Computed values

- WSi2 (I4/mmm), randomly placed Ge atoms on Si sites, 12.2 per 100 lattice sites, or 18% of the Si sites: DFT-PBEsol typical nearest-neighbor distance d(Ge–Ge) 2.68 Å, typical separation of Ge from its nearest W neighbour 2.63 Å, typical separation of Ge from its nearest Si neighbour 2.63 Å, typical nearest-neighbor distance d(W–W) 3.20 Å, typical separation of W from its nearest Si neighbour 2.59 Å, typical nearest-neighbor distance d(Si–Si) 2.59 Å